First-principles data

Crystal; System; Functional; Remark; 12 eV total electron ionisation (EI) cross-section [Å²]; 15 eV total electron ionisation (EI) cross-section [Å²]; 20 eV total electron ionisation (EI) cross-section [Å²]; 30 eV total electron ionisation (EI) cross-section [Å²]; 50 eV total electron ionisation (EI) cross-section [Å²]; 70 eV total electron ionisation (EI) cross-section [Å²]
gaseous CuF(NH2); name: amidofluorocopper; binary-encounter-Bethe (BEB) theory on Hartree-Fock orbitals with an ωB97M-V threshold; "not checked against measurements; Hartree-Fock's electronic state may differ from DFT's"; 0.0538; 0.354; 1.25; 2.93; 4.81; 5.66
gaseous TaO2F; name: fluorodioxotantalum; binary-encounter-Bethe (BEB) theory on Hartree-Fock orbitals with an ωB97M-V threshold; "not checked against measurements; Hartree-Fock's electronic state may differ from DFT's"; 0.0788; 0.527; 1.94; 4.27; 6.49; 7.35
gaseous SiF(OEt); name: ethoxofluorosilicon; binary-encounter-Bethe (BEB) theory on Hartree-Fock orbitals with an ωB97M-V threshold; not checked against measurements; 0.314; 1.01; 2.86; 6.12; 9.10; 9.97
gaseous BCl2(NSi2H6); name: dichloro(disilylamino)borane; binary-encounter-Bethe (BEB) theory on Hartree-Fock orbitals with an ωB97M-V threshold; not checked against measurements; 0.187; 1.71; 5.77; 11.6; 16.2; 16.9